First-principles data

Task: estimate the DFT-r2SCAN result for BaAl3 [P63/mmc].
Answer: d$_{NN}$(Al–Al) 2.75 Å and distance between the nearest barium and aluminum atoms 3.55 Å

Q: What does r²SCAN+U give for the vanadium oxide V$_{5}$O$_{12}$ [P1]?
A: The single-crystal elastic constant C44 is 54.3 GPa, the single-crystal elastic constant C55 is 58.0 GPa, the single-crystal elastic constant C66 is 48.0 GPa, the single-crystal elastic constant C14 is -3.9 GPa, the single-crystal elastic constant C15 is 5.4 GPa and the single-crystal elastic constant C16 is 10.1 GPa.

Q: What does DFT-r2SCAN give for the lanthanum palladium arsenide La$_{2}$Pd$_{6}$As [R-3m]?
A: The average atomic basin volume of lanthanum from Bader analysis is 20.4 Å3, the average atomic basin volume of palladium from Bader analysis is 18.9 Å3 and the average atomic basin volume of arsenic from Bader analysis is 17.6 Å3.

Q: What does DFT-r2SCAN give for the rhodium phosphide RhP$_{2}$ [Pnnm]?
A: The calculated band gap is 0.00 eV.
Measurements on RhP2 (P21/c) find an optical gap of 1.0 eV (powder, 298 K, approximate, diffuse reflectance).

Task: estimate the DFT-r2SCAN result for the rubidium sodium gold arsenide RbNa$_{2}$Au$_{3}$As$_{2}$ [R-3m].
Answer: r2SCAN band gap without spin-orbit coupling 0.44 eV

Q: What does r²SCAN+U give for the barium chromium tungsten oxide Ba$_{2}$CrWO$_{6}$ [I4/mmm]?
A: The hole effective mass in the ab plane is 5.0 m0 and the hole effective mass along c is 0.41 m0.

Task: estimate the DFT-r2SCAN result for alpha-BO$_{7}$PZn$_{3}$.
Answer: average atomic basin volume of zinc from Bader analysis 9.4 Å3, average atomic basin volume of boron from Bader analysis 1.7 Å3, average atomic basin volume of phosphorus from Bader analysis 2.8 Å3 and average atomic basin volume of oxygen from Bader analysis 14.0 Å3

Q: What does DFT-HSE06 give for HfSbTe [Immm]?
A: The calculated band gap is 0.00 eV.

Task: estimate the DFT-r2SCAN result for the niobium iron boride NbFeB$_{2}$ [Pnma].
Answer: B$_{0}$ 256 GPa

Task: estimate the DFT-r2SCAN result for Gd5C6Cl3 [C2/m].
Answer: plasma frequency ω$_{p}$ 2.27 eV, RMS Fermi velocity 3.92 ×10⁵ m/s, resistivity–mean free path product (ρλ) 40.5 ×10⁻¹⁶ Ω m², min. plasma freq. 1.54 eV, maximum plasma frequency 2.58 eV and ρ$_{0λ}$ along the best axis 31.8 ×10⁻¹⁶ Ω m²

Q: What does DFT-r2SCAN give for TiPd$_{3}$Al intermetallic [Cmcm]?
A: The single-crystal elastic constant C11 is 285 GPa, the single-crystal elastic constant C12 is 147 GPa, the single-crystal elastic constant C13 is 87.4 GPa, the single-crystal elastic constant C22 is 226 GPa, the single-crystal elastic constant C23 is 154 GPa and the single-crystal elastic constant C33 is 282 GPa.

Q: What does r²SCAN+U give for SrPu4O12 [C2/m]?
A: The enthalpy of formation is -2.80 eV per atom.

Task: estimate the DFT-r2SCAN result for the scandium iron carbide Sc$_{2}$Fe$_{2}$C$_{3}$ [C2/m].
Answer: plasma frequency ω$_{p}$ 1.28 eV, RMS Fermi velocity 1.55 ×10⁵ m/s, resistivity–mean free path product (ρλ) 50.5 ×10⁻¹⁶ Ω m², min. plasma freq. 1.15 eV, maximum plasma frequency 1.39 eV and ρ$_{0λ}$ along the best axis 42.6 ×10⁻¹⁶ Ω m²

Q: What does DFT-r2SCAN give for Pt$_{2}$Cu$_{3}$Ga intermetallic [Pmm2]?
A: The reflectivity (450 nm) is 53 %, the reflectivity (550 nm) is 60 %, the reflectivity (633 nm) is 61 % and the reflectivity (650 nm) is 61 %.

Q: What does DFT-r2SCAN give for CuGeLa$_{3}$S$_{7}$ [P6$_{3}$]?
A: The B$_{0}$ is 64 GPa.

Task: estimate the r²SCAN+rVV10 result for Cl$_{3}$Sb [Pnma].
Answer: splitting of the top two valence bands 0.00 eV